DFT results

According to PBE, a neutral Ge interstitial (Geᵢ) in SnSi₅Ge₅C (Pm, no. 6) (24-atom cell, chemical potentials of the pure elements) (remark: doubtful: it includes the strain energy of another functional's geometry) has a formation energy of 1.25 eV.

According to MACE-MPA-0+D3(BJ) (machine-learned potential), a neutral vacancy on the Zn sublattice (V_Zn) (site 2 of 2) in MgCd₃Zn₂S₆ (P3m1, no. 156) (36-atom cell, chemical potentials of the pure elements) has a formation energy of 3.60 eV.

According to PBE, a neutral vacancy on the Si sublattice (V_Si) (site 2 of 2) in tr6-calcium disilicide (Si-rich environment, 24 atoms per supercell) has a formation energy of 2.27 eV.

According to PBEsol, a neutral vacancy on the Ti sublattice (V_Ti) (8-fold site) in Mn5Si3-type pentatitanium trisilicide (Si-rich environment, 32 atoms per supercell) has a formation energy of 1.65 eV.

According to PBEsol, a neutral Ge-on-C antisite (site 1 of 3) in Si6C5Ge (Pmm2) (48-atom cell, from the pure elements) has a formation energy of 3.54 eV.

According to PBE+D3, a neutral Te vacancy (next to 3 Bi and 3 Sb) in BiSbTe3 (R3m) (35-atom cell, from the pure elements) (remark: doubtful: it includes the strain energy of another functional's geometry) has a formation energy of 1.59 eV.

At the r2SCAN level, a neutral vacancy on the Cd sublattice (V_Cd) in ordered CdTe₀.₅Se₀.₅ (P4̄m2, no. 115) (32-atom cell, chemical potentials of the pure elements) (remark: doubtful) shows a formation energy of 3.08 eV.

According to MACE-MPA-0+D3(BJ) (machine-learned potential), a neutral N vacancy (next to 6 Sc) in Sc3AlN4 (Pm-3m) (32-atom cell, from the pure elements) has a formation energy of 3.80 eV.

According to PBE, a neutral As-on-B antisite defect (As_B) in Ga₃BAs₄ (P4̄3m, no. 215) (32-atom cell, chemical potentials of the pure elements) has a formation energy of 0.41 eV.

According to SCAN, a neutral Ge interstitial (Geᵢ) in ordered Si₀.₅Ge₀.₅ (P3m1, no. 156) (biaxially strained by +1.5% in the (0001) plane ({111} in cubic notation), cell of 24 atoms, germanium-rich conditions) (remark: doubtful: it includes the strain energy of another functional's geometry) has a formation energy of 3.66 eV.

According to MACE-MPA-0 (machine-learned potential), a neutral Ga-on-P antisite defect (Ga_P) in ordered GaP₀.₅As₀.₅ (P3m1, no. 156) (36-atom cell, chemical potentials of the pure elements) has a formation energy of 1.52 eV.

At the PBEsol level, a neutral Mo vacancy (site 2 of 2) in WMo2CrN4 (P3m1) (32-atom cell, from the pure elements) (remark: doubtful: it includes the strain energy of another functional's geometry) shows a formation energy of 1.05 eV.